Computed values

r2SCAN with a full core hole gives an O atom (neighbours Ga at 1.85 Å (which has 4 O), Ga at 2.01 Å (5 O), In at 2.08 Å (5 O)) in a-InGaZnO4 model prepared by cooling at 270 K/ps (pristine structure from quench run 8, 1 eV line broadening, absolute energy scale set by the measured peak of ZnO) (remark: such values missed their lab check; a learned potential made the glass) an onset of the O K-edge absorption (where the cross-section reaches 0.25 Mb) of 532.25 eV, a centroid of the O K-edge absorption (over 528 to 548 eV) of 538.42 eV, a peak energy of the O K-edge absorption (1st of 2 peaks) of 534.5 eV and a peak energy of the O K-edge absorption (2nd of 2 peaks) of 541.6 eV.